wurtzite ZnO(101̄0) fluorinated to 11.9 F/nm², B atom (in BCl2; bonded to 2 Cl, and to O of the surface) of reacted BCl3 (split into BCl2 (on O) and Cl (on Zn)), coverage = 0.75/nm2
functional: r2SCAN+rVV10
remark: the surface is metastable, as it has a lower form; other products may be lower
B-Cl bond length (min): 1.75 angstrom
largest bond length d(B–Cl): 1.77 angstrom
B–O bond length to the surface: 1.35 angstrom
Δz above the uppermost heavy atom of the adsorbate-free surface: -0.2 angstrom